DFT results

compound & symmetry & case & functional & remark & result \\
\hline
CdSnPAs & R3m & - & PBEsol & - & average DOS within approximately ±0.2 eV of the Fermi level 0.236 states/eV per atom; mean Fermi speed 3.768 10⁵ m/s \\
Pt2ZnAg & No. 123 & -3% biaxial strain in the (001) plane & PBE & doubtful & average DOS within approximately ±0.2 eV of the Fermi level 0.541 states/eV per atom; mean Fermi speed 5.001 10⁵ m/s; energy difference ΔE with respect to the unstrained lattice 17.57 meV atom⁻¹ \\
Sr2TiRuO6 & No. 123 & - & PBE & - & average DOS within approximately ±0.2 eV of the Fermi level 0.385 states/eV per atom \\
MnCo4Ni3 & P-4m2 & +2% uniaxial strain along [001] & PBEsol & - & average DOS within approximately ±0.2 eV of the Fermi level 0.991 states/eV per atom; spin polarization near the Fermi level -38.15 %; maximum atom-resolved spin moment 3.056 Bohr magnetons; energy difference ΔE with respect to the unstrained lattice 2.078 meV atom⁻¹; uniaxial tensile stress (negative in compression) 3.222 GPa \\
BaNiS2 & P4/nmm & -1% uniaxial strain along [001] & PBEsol & - & average DOS within approximately ±0.2 eV of the Fermi level 0.502 states/eV per atom \\
Nb3V3Sn2 & R32 & +1.6% biaxial strain in the (0001) plane & rSCAN & - & average DOS within approximately ±0.2 eV of the Fermi level 1.137 states/eV per atom \\
ordered AuGaS0.5Se1.5 & No. 156 & on the lattice of In2Ga2SSe3 & LDA & - & average DOS within approximately ±0.2 eV of the Fermi level 0.545 states/eV per atom \\
DyY & No. 187 & +1.6% uniaxial strain along [0001] & LDA & - & average DOS within approximately ±0.2 eV of the Fermi level 5.915 states/eV per atom; mean Fermi speed 0.763 10⁵ m/s; spin polarization near the Fermi level -72.60 %; maximum atom-resolved spin moment 4.601 Bohr magnetons; energy difference ΔE with respect to the unstrained lattice 1.750 meV atom⁻¹; uniaxial tensile stress (negative in compression) 1.110 GPa \\
RbVO2 & P4/mmm & - & PBEsol & - & average DOS within approximately ±0.2 eV of the Fermi level 0.978 states/eV per atom; mean Fermi speed 1.539 10⁵ m/s; spin polarization near the Fermi level 99.95 %; maximum atom-resolved spin moment 2.252 Bohr magnetons \\
Mg2Cd & No. 225 & - & PBEsol & - & average DOS within approximately ±0.2 eV of the Fermi level 0.480 states/eV per atom; mean Fermi speed 9.613 10⁵ m/s \\
gallium antimonide (GaSb) & No. 119 & at 1 GPa & LAK & - & average DOS within approximately ±0.2 eV of the Fermi level 0.340 states/eV per atom; mean Fermi speed 13.24 10⁵ m/s \\
Ta2WMo2 & No. 107 & +0.75% biaxial strain in the (001) plane & WC & - & average DOS within approximately ±0.2 eV of the Fermi level 0.507 states/eV per atom \\